Formula	Space group	System	Theory	Remark	Formation enthalpy [eV atom⁻¹]	experimental value
high quartz (SiO2)	-	-	RPBE	-	-2.65	SiO2 (amorphous): formation enthalpy -903.49 kJ/mol (298.15 K)
MgCd2BeSe4	Pmm2	-	PET-OMat-S (machine-learned potential)	-	-0.78	-
Mg2SnSiN4	I-4	-	PBE	-	-0.69	-
Cd3SSeTe	Imm2	-	PBE	-	-0.55	-
Sn2CuAu	P-3m1	-	PBE	-	-0.12	-
CrK3F7	P4/mbm	ferromagnetic order	PBE	-	-2.73	-
W2Nb2CN	P4mm	-	PBE	doubtful: it includes the strain energy of another functional's geometry	-0.54	-
MnAgF4	P-43m	-	PBEsol	-	-1.57	-
In2NP	P-4m2	-	PBE+D3(BJ)	doubtful: it includes the strain energy of another functional's geometry	0.06	-
Ni4MgLi3O8	R-3m	-	PBE+U	-	-1.67	-
Al2GaSc3N6	Amm2	-	PET-OMat-S+D3(BJ) (machine-learned potential)	-	-1.45	-
rock salt GeTe	-	-	PBE	-	-0.08	GeTe (R3m): formation enthalpy -33.5 kJ/mol
ZnCdAsI	R3m	-	PBE+D3(BJ)	-	-0.25	-
Ga7P4As2Sb	R3m	-	PET-OMAD-S+D3(BJ) (machine-learned potential)	-	-0.27	-
ordered Hf0.25Ti0.75Si	Pmmm	-	r²SCAN+D3(BJ)	-	-0.54	-
SnMnCu2Te4	I-42m	-	optB86b-vdW	doubtful: it includes the strain energy of another functional's geometry	-0.06	-
BiSbSe3	Pnma	-	LDA	-	-0.25	-
Zn5Se2Te3	R3m	-	r2SCAN	-	-0.65	-
As2Si3O9	P63/m	-	PBE+D3(BJ)	-	-2.22	-
In5PAs4	I-4m2	-	vdW-DF	-	-0.25	-
defect chalcopyrite Ga2HgS4	I-4	-	PBEsol	-	-0.59	-
SnTaZrSe6	P3m1	-	LAK	doubtful: it includes the strain energy of another functional's geometry	-0.83	-
NiYC2	Amm2	-	WC	-	-0.43	-
ZnLi2	P6/mmm	-	PET-OMat-S (machine-learned potential)	-	-0.14	-